Calculated properties

| Compound | Symmetry | Functional | Result |
|---|---|---|---|
| sodium cadmium antimonide NaCdSb | No. 62 | r²SCAN+rVV10 | field gradient Vzz (Na) 0.12 ×10²¹ V/m²; field gradient's asymmetry (Na) 0.21; quadrupole coupling size (Na) 0.302 MHz; highest NQR line (Na) 0.152 MHz; field gradient Vzz (Cd) -2.35 ×10²¹ V/m²; field gradient's asymmetry (Cd) 0.87 |
| lanthanum titanium telluride LaTiTe3 | No. 12 | r²SCAN+rVV10 | field gradient Vzz (La) 2.93 ×10²¹ V/m²; field gradient's asymmetry (La) 0.54; quadrupole coupling size (La) 14.6 MHz; highest NQR line (La) 3.03 MHz; field gradient Vzz (Ti) -3.52 ×10²¹ V/m²; field gradient's asymmetry (Ti) 0.11 |
| Y-Co-Sn compound YCoSn | No. 12 | DFT (r2SCAN) | field gradient Vzz (Y) -3.67 ×10²¹ V/m²; field gradient's asymmetry (Y) 0.22; field gradient Vzz (Co) 4.34 ×10²¹ V/m²; field gradient's asymmetry (Co) 0.77; quadrupole coupling size (Co) 44.0 MHz; highest NQR line (Co) 8.84 MHz |
| Y-Pt-Zn-Ga compound YPt2ZnGa2 | No. 164 | DFT (r2SCAN) | field gradient Vzz (Ga) 8.75 ×10²¹ V/m²; field gradient's asymmetry (Ga) 0.00; quadrupole coupling size (Ga) 36.2 MHz; highest NQR line (Ga) 18.1 MHz |
| calcium titanium platinum germanide Ca2TiPt3Ge4 | No. 115 | DFT (r2SCAN) | field gradient Vzz (Ca) 1.05 ×10²¹ V/m²; field gradient's asymmetry (Ca) 0.50; quadrupole coupling size (Ca) 1.03 MHz; highest NQR line (Ca) 0.215 MHz; field gradient Vzz (Ti) 0.78 ×10²¹ V/m²; field gradient's asymmetry (Ti) 0.00 |
| Fe2Rh9Zn | P4/mmm | DFT (r2SCAN) | field gradient Vzz (Fe) -0.14 ×10²¹ V/m²; field gradient's asymmetry (Fe) 0.00; field gradient Vzz (Zn) 0.46 ×10²¹ V/m²; field gradient's asymmetry (Zn) 0.00; quadrupole coupling size (Zn) 1.35 MHz; highest NQR line (Zn) 0.404 MHz |
| Ca-Y-Cu-Zn compound CaYCuZn | No. 99 | DFT (r2SCAN) | field gradient Vzz (Cu) -1.63 ×10²¹ V/m²; field gradient's asymmetry (Cu) 0.00; quadrupole coupling size (Cu) 8.67 MHz; highest NQR line (Cu) 4.33 MHz; field gradient Vzz (Zn) -0.17 ×10²¹ V/m²; field gradient's asymmetry (Zn) 0.00 |
| Cr2AsN | Pmmn | DFT (r2SCAN) | field gradient Vzz (Cr) -1.76 ×10²¹ V/m²; field gradient's asymmetry (Cr) 0.96; quadrupole coupling size (Cr) 6.39 MHz; highest NQR line (Cr) 3.66 MHz; field gradient Vzz (As) -4.10 ×10²¹ V/m²; field gradient's asymmetry (As) 0.53 |
| Ca-Pd-Au compound CaPd2Au5 | No. 55 | DFT (r2SCAN) | field gradient Vzz (Ca) 0.83 ×10²¹ V/m²; field gradient's asymmetry (Ca) 0.62; quadrupole coupling size (Ca) 0.815 MHz; highest NQR line (Ca) 0.168 MHz; field gradient Vzz (Pd) -2.83 ×10²¹ V/m²; field gradient's asymmetry (Pd) 0.38 |
| CsTl2MgF5 | Immm | DFT (r2SCAN) | field gradient Vzz (Cs) 9.41 ×10²¹ V/m²; field gradient's asymmetry (Cs) 0.67; quadrupole coupling size (Cs) 0.780 MHz; highest NQR line (Cs) 0.159 MHz; field gradient Vzz (Tl) 5.94 ×10²¹ V/m²; field gradient's asymmetry (Tl) 0.55 |
| yttrium nickel rhodium oxide Y2NiRhO6 | No. 12 | r²SCAN+U | field gradient Vzz (Rh) -17.3 ×10²¹ V/m²; field gradient's asymmetry (Rh) 0.40 |
| cesium uranium tin sulfide Cs3U3SnS8 | No. 166 | r²SCAN+rVV10 | field gradient Vzz (Cs) -13.0 ×10²¹ V/m²; field gradient's asymmetry (Cs) 0.71; quadrupole coupling size (Cs) 1.08 MHz; highest NQR line (Cs) 0.219 MHz; field gradient Vzz (Sn) -1.00 ×10²¹ V/m²; field gradient's asymmetry (Sn) 0.00 |